DFT results

intermetallic Ca2RhCuSn4 in #38; r2SCAN; bulk modulus: 64 GPa